Relaxed structures from a DFT study of an adlayer of EtCp on Ir(100)

They can include metastable forms and reference structures, such as a clean host or a free molecule. Learned potentials proposed many of the starting structures, and made any amorphous part.

A slab (C49H63Ir125), relaxed in rev-vdW-DF2 with the first 75 atoms held:
237
Lattice="13.643 0 0 0 13.643 0 0 0 27.5" pbc="T T F"
Ir 0 0 6
Ir 2.729 0 6
Ir 5.457 0 6
Ir 8.186 0 6
Ir 10.914 0 6
Ir 0 2.729 6
Ir 2.729 2.729 6
Ir 5.457 2.729 6
Ir 8.186 2.729 6
Ir 10.914 2.729 6
Ir 0 5.457 6
Ir 2.729 5.457 6
Ir 5.457 5.457 6
Ir 8.186 5.457 6
Ir 10.914 5.457 6
Ir 0 8.186 6
Ir 2.729 8.186 6
Ir 5.457 8.186 6
Ir 8.186 8.186 6
Ir 10.914 8.186 6
Ir 0 10.914 6
Ir 2.729 10.914 6
Ir 5.457 10.914 6
Ir 8.186 10.914 6
Ir 10.914 10.914 6
Ir 1.364 1.364 7.929
Ir 4.093 1.364 7.929
Ir 6.822 1.364 7.929
Ir 9.55 1.364 7.929
Ir 12.279 1.364 7.929
Ir 1.364 4.093 7.929
Ir 4.093 4.093 7.929
Ir 6.822 4.093 7.929
Ir 9.55 4.093 7.929
Ir 12.279 4.093 7.929
Ir 1.364 6.822 7.929
Ir 4.093 6.822 7.929
Ir 6.822 6.822 7.929
Ir 9.55 6.822 7.929
Ir 12.279 6.822 7.929
Ir 1.364 9.55 7.929
Ir 4.093 9.55 7.929
Ir 6.822 9.55 7.929
Ir 9.55 9.55 7.929
Ir 12.279 9.55 7.929
Ir 1.364 12.279 7.929
Ir 4.093 12.279 7.929
Ir 6.822 12.279 7.929
Ir 9.55 12.279 7.929
Ir 12.279 12.279 7.929
Ir 0 0 9.859
Ir 2.729 0 9.859
Ir 5.457 0 9.859
Ir 8.186 0 9.859
Ir 10.914 0 9.859
Ir 0 2.729 9.859
Ir 2.729 2.729 9.859
Ir 5.457 2.729 9.859
Ir 8.186 2.729 9.859
Ir 10.914 2.729 9.859
Ir 0 5.457 9.859
Ir 2.729 5.457 9.859
Ir 5.457 5.457 9.859
Ir 8.186 5.457 9.859
Ir 10.914 5.457 9.859
Ir 0 8.186 9.859
Ir 2.729 8.186 9.859
Ir 5.457 8.186 9.859
Ir 8.186 8.186 9.859
Ir 10.914 8.186 9.859
Ir 0 10.914 9.859
Ir 2.729 10.914 9.859
Ir 5.457 10.914 9.859
Ir 8.186 10.914 9.859
Ir 10.914 10.914 9.859
Ir 1.369 1.347 11.794
Ir 4.085 1.362 11.808
Ir 6.833 1.372 11.807
Ir 9.552 1.379 11.794
Ir 12.288 1.371 11.799
Ir 1.347 4.083 11.778
Ir 4.073 4.093 11.801
Ir 6.829 4.111 11.821
Ir 9.533 4.123 11.827
Ir 12.238 4.12 11.813
Ir 1.373 6.795 11.808
Ir 4.074 6.821 11.844
Ir 6.806 6.831 11.83
Ir 9.526 6.816 11.806
Ir 12.26 6.813 11.785
Ir 4.104 9.537 11.831
Ir 6.835 9.541 11.831
Ir 1.385 9.554 11.809
Ir 9.548 9.573 11.797
Ir 12.297 9.572 11.792
Ir 1.38 12.25 11.83
Ir 4.085 12.266 11.808
Ir 6.84 12.294 11.792
Ir 9.57 12.289 11.773
Ir 12.313 12.261 11.819
Ir 8.24 0.019 13.643
Ir 2.682 2.717 13.623
Ir 10.882 2.747 13.608
Ir 0 5.428 13.623
Ir 5.414 5.439 13.631
Ir 13.599 8.147 13.6
Ir 10.94 8.212 13.581
Ir 5.503 10.95 13.622
Ir 0.024 13.619 13.612
Ir 5.515 0.022 13.673
Ir 10.954 0.066 13.656
Ir 5.399 2.71 13.695
Ir 13.57 2.662 13.697
Ir 8.205 2.75 13.7
Ir 2.739 8.135 13.678
Ir 5.476 8.173 13.738
Ir 8.182 8.248 13.682
Ir 10.926 10.911 13.66
Ir 8.205 10.981 13.663
Ir 2.706 13.619 13.706
Ir 2.685 5.372 13.753
Ir 8.085 5.427 13.818
Ir 10.97 5.489 13.802
Ir 2.827 10.936 13.799
Ir 13.602 10.881 13.813
C 8.541 7.004 15.543
C 1.402 8.079 15.525
C 2.251 9.255 15.531
C 2.043 3.058 15.598
C 7.195 4.694 15.649
C 5.713 4.785 15.619
C 0.484 4.896 15.604
C 9.534 5.878 15.555
C 10.731 7.916 15.622
C 9.296 8.23 15.577
C 0.004 8.485 15.64
H 4.781 9.314 15.612
C 1.325 10.435 15.564
C 10.138 11.179 15.647
C 3.72 11.638 15.649
C 5.212 11.651 15.615
C 8.763 11.741 15.623
C 11.072 12.275 15.608
C 8.919 13.246 15.625
C 4.42 0.228 15.694
C 0.662 2.534 15.719
C 6.366 2.512 15.695
C 7.626 3.261 15.716
C 5.238 3.396 15.717
C 13.389 3.625 15.71
C 1.957 4.572 15.721
C 3.21 13.053 15.731
C 5.611 13.064 15.703
C 10.393 13.555 15.693
C 10.87 6.436 15.788
C 13.605 9.963 15.821
H 1.721 7.124 15.921
C 5.394 8.447 15.912
H 12.111 12.2 15.896
H 4.376 1.251 16.044
H 12.358 3.557 16.048
H 6.357 1.507 16.094
H 7.622 6.983 16.12
H 8.915 9.088 16.117
H 0.436 1.563 16.154
H 4.301 3.155 16.204
H 9.347 4.999 16.154
H 0.154 5.728 16.229
H 13.001 7.835 16.221
H 11.349 8.576 16.229
H 3.101 9.239 16.212
H 10.361 10.288 16.225
H 1.581 11.291 16.172
H 6.526 13.348 16.217
H 8.276 0.144 16.329
H 2.762 2.571 16.268
H 5.268 5.553 16.26
H 5.718 10.962 16.299
H 8.035 11.348 16.344
H 12.149 0.824 16.434
H 10.792 1.929 16.368
H 7.226 9.649 16.438
H 3.367 10.984 16.446
H 7.585 5.289 16.474
H 3.72 7.072 16.482
C 11.066 0.897 16.628
H 1.194 13.085 16.565
H 9.537 3.347 16.75
H 8.714 1.809 16.834
C 4.624 7.571 16.804
C 6.494 8.924 16.769
C 2.214 13.414 16.83
H 2.165 0.864 16.887
C 8.544 2.888 16.869
H 3.595 4.903 17.137
C 2.506 5.029 17.082
C 11.462 5.962 17.113
C 13.04 10.466 17.148
H 11.47 4.862 17.154
H 2.309 6.099 17.238
H 11.95 10.351 17.229
H 12.502 6.289 17.253
H 13.251 11.543 17.256
C 6.37 8.391 18.02
C 10.797 0.592 18.108
C 5.181 7.55 18.056
C 7.969 3.25 18.245
C 2.616 12.891 18.217
H 9.723 0.605 18.346
H 2.077 3.212 18.261
C 1.858 4.29 18.269
H 0.763 4.408 18.271
H 9.595 6.175 18.253
C 10.646 6.498 18.303
H 10.653 7.599 18.335
H 13.419 8.663 18.347
C 0.051 9.729 18.33
H 1.149 9.789 18.285
H 2.595 11.793 18.277
H 6.983 2.784 18.401
H 7.844 4.335 18.368
H 11.182 13.237 18.374
H 3.635 13.218 18.479
H 11.295 1.331 18.756
H 5.341 4.842 18.813
H 7.015 8.598 18.876
H 8.639 2.9 19.045
H 1.929 13.278 18.986
H 2.241 4.697 19.217
H 3.594 6.636 19.16
H 11.069 6.132 19.251
C 4.664 6.863 19.286
H 13.367 10.173 19.282
C 5.426 5.576 19.628
H 6.497 5.782 19.778
H 4.733 7.557 20.142
H 5.039 5.113 20.549

A slab (C49H63Ir125), relaxed in rev-vdW-DF2 with the first 75 atoms held:
237
Lattice="13.643 0 0 0 13.643 0 0 0 27.5" pbc="T T F"
Ir 0 0 6
Ir 2.729 0 6
Ir 5.457 0 6
Ir 8.186 0 6
Ir 10.914 0 6
Ir 0 2.729 6
Ir 2.729 2.729 6
Ir 5.457 2.729 6
Ir 8.186 2.729 6
Ir 10.914 2.729 6
Ir 0 5.457 6
Ir 2.729 5.457 6
Ir 5.457 5.457 6
Ir 8.186 5.457 6
Ir 10.914 5.457 6
Ir 0 8.186 6
Ir 2.729 8.186 6
Ir 5.457 8.186 6
Ir 8.186 8.186 6
Ir 10.914 8.186 6
Ir 0 10.914 6
Ir 2.729 10.914 6
Ir 5.457 10.914 6
Ir 8.186 10.914 6
Ir 10.914 10.914 6
Ir 1.364 1.364 7.929
Ir 4.093 1.364 7.929
Ir 6.822 1.364 7.929
Ir 9.55 1.364 7.929
Ir 12.279 1.364 7.929
Ir 1.364 4.093 7.929
Ir 4.093 4.093 7.929
Ir 6.822 4.093 7.929
Ir 9.55 4.093 7.929
Ir 12.279 4.093 7.929
Ir 1.364 6.822 7.929
Ir 4.093 6.822 7.929
Ir 6.822 6.822 7.929
Ir 9.55 6.822 7.929
Ir 12.279 6.822 7.929
Ir 1.364 9.55 7.929
Ir 4.093 9.55 7.929
Ir 6.822 9.55 7.929
Ir 9.55 9.55 7.929
Ir 12.279 9.55 7.929
Ir 1.364 12.279 7.929
Ir 4.093 12.279 7.929
Ir 6.822 12.279 7.929
Ir 9.55 12.279 7.929
Ir 12.279 12.279 7.929
Ir 0 0 9.859
Ir 2.729 0 9.859
Ir 5.457 0 9.859
Ir 8.186 0 9.859
Ir 10.914 0 9.859
Ir 0 2.729 9.859
Ir 2.729 2.729 9.859
Ir 5.457 2.729 9.859
Ir 8.186 2.729 9.859
Ir 10.914 2.729 9.859
Ir 0 5.457 9.859
Ir 2.729 5.457 9.859
Ir 5.457 5.457 9.859
Ir 8.186 5.457 9.859
Ir 10.914 5.457 9.859
Ir 0 8.186 9.859
Ir 2.729 8.186 9.859
Ir 5.457 8.186 9.859
Ir 8.186 8.186 9.859
Ir 10.914 8.186 9.859
Ir 0 10.914 9.859
Ir 2.729 10.914 9.859
Ir 5.457 10.914 9.859
Ir 8.186 10.914 9.859
Ir 10.914 10.914 9.859
Ir 1.369 1.348 11.794
Ir 4.087 1.36 11.805
Ir 6.834 1.37 11.814
Ir 9.551 1.379 11.796
Ir 12.287 1.371 11.8
Ir 1.351 4.084 11.776
Ir 4.073 4.093 11.797
Ir 6.831 4.108 11.818
Ir 9.533 4.123 11.83
Ir 12.242 4.119 11.811
Ir 1.372 6.795 11.806
Ir 4.075 6.821 11.843
Ir 6.804 6.83 11.822
Ir 9.532 6.814 11.803
Ir 12.25 6.808 11.788
Ir 4.103 9.539 11.828
Ir 6.831 9.548 11.823
Ir 1.384 9.554 11.807
Ir 9.548 9.575 11.796
Ir 12.284 9.565 11.795
Ir 1.378 12.249 11.829
Ir 4.085 12.265 11.811
Ir 6.836 12.293 11.795
Ir 9.57 12.29 11.773
Ir 12.312 12.257 11.821
Ir 8.241 0.017 13.643
Ir 2.687 2.717 13.623
Ir 10.884 2.749 13.609
Ir 0.011 5.431 13.621
Ir 5.413 5.432 13.631
Ir 13.61 8.149 13.583
Ir 8.165 8.231 13.64
Ir 10.957 8.216 13.623
Ir 5.493 10.94 13.622
Ir 0.024 13.621 13.61
Ir 5.512 0.021 13.693
Ir 10.955 0.064 13.656
Ir 5.398 2.711 13.683
Ir 13.577 2.663 13.695
Ir 8.215 2.754 13.717
Ir 2.741 8.125 13.678
Ir 5.453 8.217 13.734
Ir 10.924 10.914 13.665
Ir 8.205 10.981 13.662
Ir 2.712 13.619 13.695
Ir 2.695 5.376 13.753
Ir 8.081 5.444 13.821
Ir 10.997 5.469 13.827
Ir 2.821 10.943 13.808
Ir 13.603 10.876 13.804
C 8.677 6.958 15.475
C 1.53 8.102 15.546
C 9.473 8.182 15.459
C 2.327 9.307 15.536
C 2.063 3.074 15.6
C 5.722 4.77 15.626
C 0.515 4.92 15.604
C 9.666 5.831 15.557
H 6.228 7.156 15.642
C 0.112 8.453 15.624
C 1.363 10.453 15.566
C 5.198 11.614 15.611
C 3.712 11.658 15.648
C 8.772 11.74 15.625
C 11.081 12.291 15.621
C 8.921 13.247 15.626
C 4.481 0.219 15.717
C 6.415 2.509 15.669
C 0.679 2.556 15.717
C 7.659 3.28 15.735
C 5.269 3.371 15.703
C 13.412 3.652 15.705
C 1.984 4.587 15.727
C 7.212 4.712 15.659
C 10.884 7.843 15.658
C 10.153 11.188 15.655
C 5.641 13.014 15.724
C 3.24 13.083 15.723
C 10.393 13.565 15.695
C 0.014 9.932 15.801
C 10.988 6.373 15.856
C 5.685 8.077 15.912
H 9.088 9.074 15.939
H 12.121 12.22 15.91
H 6.425 1.496 16.05
H 12.379 3.586 16.032
H 1.873 7.173 15.984
H 4.466 1.236 16.089
H 9.42 4.944 16.122
H 3.24 9.315 16.125
H 0.446 1.589 16.157
H 4.345 3.114 16.206
H 0.186 5.759 16.217
H 7.866 6.991 16.2
H 13.135 7.788 16.217
H 10.382 10.304 16.244
H 5.676 10.863 16.249
H 1.577 11.32 16.174
H 6.573 13.272 16.221
H 8.28 0.15 16.329
H 10.739 1.954 16.338
H 2.783 2.585 16.266
H 5.25 5.494 16.298
H 11.467 8.524 16.276
H 8.038 11.335 16.334
H 12.13 0.891 16.408
H 7.422 9.437 16.442
H 7.604 5.318 16.476
H 3.798 7.017 16.473
H 3.346 11.03 16.46
H 1.212 13.135 16.514
C 11.048 0.935 16.612
C 4.566 7.708 16.789
C 6.504 8.958 16.763
C 2.228 13.459 16.802
H 2.185 0.91 16.851
H 8.687 1.832 16.919
C 8.507 2.91 16.944
H 9.503 3.378 16.907
C 2.533 5.031 17.095
C 13.069 10.423 17.123
H 11.57 4.806 17.244
H 3.618 4.877 17.162
C 11.549 5.904 17.194
H 11.982 10.287 17.196
H 13.258 11.503 17.23
H 2.362 6.105 17.259
H 12.58 6.247 17.365
C 4.714 8.297 18.014
C 5.943 9.08 18.005
C 10.803 0.64 18.098
C 2.586 12.948 18.204
H 9.731 0.612 18.347
H 2.052 3.222 18.265
C 7.826 3.26 18.276
C 1.862 4.306 18.277
H 0.771 4.452 18.278
H 9.647 6.078 18.279
H 13.475 8.632 18.334
C 0.086 9.703 18.313
H 1.184 9.784 18.273
H 2.582 11.85 18.268
H 6.848 2.759 18.365
H 7.654 4.342 18.386
C 10.685 6.435 18.353
H 10.659 7.536 18.366
H 11.231 13.305 18.374
H 3.588 13.293 18.505
H 5.649 11.814 18.585
H 11.276 1.406 18.732
H 4.053 8.174 18.874
H 7.523 10.168 18.938
H 1.862 13.327 18.943
H 8.45 2.934 19.122
H 2.256 4.702 19.225
C 6.48 9.877 19.155
H 11.093 6.097 19.318
H 13.389 10.146 19.261
C 5.651 11.135 19.452
H 4.604 10.875 19.671
H 6.514 9.247 20.061
H 6.052 11.684 20.317

A slab (C49H63Ir125), relaxed in rev-vdW-DF2 with the first 75 atoms held:
237
Lattice="13.643 0 0 0 13.643 0 0 0 27.5" pbc="T T F"
Ir 0 0 6
Ir 2.729 0 6
Ir 5.457 0 6
Ir 8.186 0 6
Ir 10.914 0 6
Ir 0 2.729 6
Ir 2.729 2.729 6
Ir 5.457 2.729 6
Ir 8.186 2.729 6
Ir 10.914 2.729 6
Ir 0 5.457 6
Ir 2.729 5.457 6
Ir 5.457 5.457 6
Ir 8.186 5.457 6
Ir 10.914 5.457 6
Ir 0 8.186 6
Ir 2.729 8.186 6
Ir 5.457 8.186 6
Ir 8.186 8.186 6
Ir 10.914 8.186 6
Ir 0 10.914 6
Ir 2.729 10.914 6
Ir 5.457 10.914 6
Ir 8.186 10.914 6
Ir 10.914 10.914 6
Ir 1.364 1.364 7.929
Ir 4.093 1.364 7.929
Ir 6.822 1.364 7.929
Ir 9.55 1.364 7.929
Ir 12.279 1.364 7.929
Ir 1.364 4.093 7.929
Ir 4.093 4.093 7.929
Ir 6.822 4.093 7.929
Ir 9.55 4.093 7.929
Ir 12.279 4.093 7.929
Ir 1.364 6.822 7.929
Ir 4.093 6.822 7.929
Ir 6.822 6.822 7.929
Ir 9.55 6.822 7.929
Ir 12.279 6.822 7.929
Ir 1.364 9.55 7.929
Ir 4.093 9.55 7.929
Ir 6.822 9.55 7.929
Ir 9.55 9.55 7.929
Ir 12.279 9.55 7.929
Ir 1.364 12.279 7.929
Ir 4.093 12.279 7.929
Ir 6.822 12.279 7.929
Ir 9.55 12.279 7.929
Ir 12.279 12.279 7.929
Ir 0 0 9.859
Ir 2.729 0 9.859
Ir 5.457 0 9.859
Ir 8.186 0 9.859
Ir 10.914 0 9.859
Ir 0 2.729 9.859
Ir 2.729 2.729 9.859
Ir 5.457 2.729 9.859
Ir 8.186 2.729 9.859
Ir 10.914 2.729 9.859
Ir 0 5.457 9.859
Ir 2.729 5.457 9.859
Ir 5.457 5.457 9.859
Ir 8.186 5.457 9.859
Ir 10.914 5.457 9.859
Ir 0 8.186 9.859
Ir 2.729 8.186 9.859
Ir 5.457 8.186 9.859
Ir 8.186 8.186 9.859
Ir 10.914 8.186 9.859
Ir 0 10.914 9.859
Ir 2.729 10.914 9.859
Ir 5.457 10.914 9.859
Ir 8.186 10.914 9.859
Ir 10.914 10.914 9.859
Ir 1.369 1.348 11.794
Ir 4.085 1.359 11.806
Ir 6.834 1.369 11.813
Ir 9.551 1.379 11.796
Ir 12.288 1.372 11.8
Ir 1.35 4.084 11.777
Ir 4.073 4.092 11.797
Ir 6.832 4.108 11.819
Ir 9.533 4.123 11.83
Ir 12.241 4.12 11.812
Ir 1.372 6.795 11.807
Ir 4.074 6.819 11.843
Ir 6.805 6.829 11.824
Ir 9.531 6.814 11.804
Ir 12.252 6.81 11.789
Ir 4.103 9.538 11.827
Ir 6.832 9.545 11.825
Ir 1.384 9.554 11.807
Ir 9.549 9.575 11.796
Ir 12.287 9.567 11.794
Ir 1.378 12.249 11.828
Ir 4.085 12.265 11.811
Ir 6.837 12.292 11.795
Ir 9.57 12.29 11.773
Ir 12.312 12.259 11.819
Ir 8.241 0.016 13.643
Ir 2.687 2.717 13.623
Ir 10.884 2.749 13.61
Ir 0.01 5.429 13.623
Ir 5.412 5.431 13.631
Ir 13.608 8.15 13.588
Ir 8.17 8.234 13.65
Ir 10.953 8.217 13.614
Ir 5.494 10.939 13.621
Ir 0.024 13.621 13.611
Ir 5.513 0.021 13.69
Ir 10.954 0.065 13.656
Ir 5.398 2.709 13.681
Ir 13.575 2.663 13.698
Ir 8.216 2.752 13.716
Ir 2.741 8.127 13.675
Ir 5.452 8.214 13.731
Ir 10.924 10.914 13.663
Ir 8.205 10.981 13.661
Ir 2.708 13.62 13.7
Ir 2.693 5.375 13.755
Ir 8.081 5.441 13.821
Ir 10.993 5.475 13.826
Ir 2.822 10.943 13.803
Ir 13.601 10.879 13.804
C 8.659 6.964 15.489
C 1.507 8.107 15.54
C 9.438 8.194 15.484
C 2.313 9.308 15.528
C 2.064 3.069 15.601
C 5.723 4.763 15.624
C 0.507 4.907 15.604
C 9.655 5.842 15.558
H 6.244 7.152 15.641
C 0.093 8.467 15.628
C 1.355 10.459 15.562
C 5.202 11.618 15.609
C 3.716 11.656 15.643
C 8.772 11.739 15.624
C 11.081 12.289 15.618
C 8.921 13.246 15.626
C 4.483 0.22 15.709
C 0.684 2.544 15.719
C 6.417 2.502 15.669
C 7.66 3.275 15.733
C 5.271 3.365 15.702
C 13.41 3.635 15.709
C 1.978 4.582 15.729
C 7.212 4.705 15.657
C 10.857 7.866 15.652
C 10.153 11.187 15.653
C 5.644 13.017 15.719
C 3.243 13.082 15.725
C 10.393 13.564 15.694
C 10.975 6.395 15.847
C 0.004 9.946 15.805
C 5.667 8.051 15.908
H 12.121 12.219 15.906
H 6.427 1.49 16.048
H 12.379 3.565 16.042
H 1.846 7.175 15.976
H 9.045 9.077 15.978
H 4.465 1.236 16.081
H 9.419 4.955 16.128
H 3.22 9.311 16.125
H 0.459 1.572 16.154
H 4.347 3.107 16.207
H 0.176 5.745 16.22
H 7.84 6.98 16.205
H 13.113 7.805 16.221
H 10.381 10.301 16.24
H 1.578 11.327 16.166
H 6.574 13.275 16.219
H 8.28 0.149 16.329
H 10.743 1.95 16.343
H 2.786 2.582 16.267
H 5.251 5.485 16.3
H 11.445 8.547 16.265
H 5.678 10.87 16.252
H 8.038 11.334 16.334
H 12.132 0.885 16.407
H 3.788 6.947 16.382
H 3.351 11.022 16.449
H 7.604 5.309 16.476
H 7.341 9.467 16.497
C 11.05 0.93 16.613
H 1.239 13.12 16.591
C 4.526 7.65 16.74
C 6.423 8.964 16.782
C 2.264 13.448 16.839
H 2.217 0.898 16.9
H 8.694 1.831 16.919
C 8.512 2.909 16.941
H 9.507 3.379 16.9
C 2.52 5.026 17.101
C 13.066 10.44 17.129
H 11.578 4.831 17.229
H 3.605 4.87 17.173
C 11.546 5.929 17.182
H 11.979 10.306 17.207
H 13.258 11.52 17.234
H 2.351 6.101 17.262
H 12.574 6.282 17.349
C 4.599 8.258 17.961
C 5.795 9.089 17.993
C 10.807 0.632 18.099
C 2.686 12.921 18.22
H 9.736 0.608 18.349
H 2.027 3.218 18.266
C 7.833 3.261 18.274
C 1.842 4.302 18.279
H 0.751 4.455 18.277
H 9.648 6.083 18.279
C 10.684 6.45 18.346
H 13.478 8.65 18.338
C 0.088 9.72 18.317
H 1.185 9.802 18.273
H 2.654 11.823 18.281
H 6.856 2.761 18.366
H 7.663 4.343 18.384
H 10.647 7.551 18.361
H 11.232 13.295 18.372
H 3.713 13.237 18.462
H 11.284 1.396 18.733
H 3.896 8.135 18.788
H 7.058 10.587 18.839
H 2.018 13.317 19.001
H 8.459 2.936 19.119
H 2.235 4.695 19.229
C 6.256 9.9 19.164
H 11.1 6.115 19.308
H 13.394 10.163 19.266
H 5.427 10.536 19.527
H 7.622 8.421 19.997
C 6.765 9.031 20.323
H 5.981 8.342 20.672
H 7.083 9.646 21.177
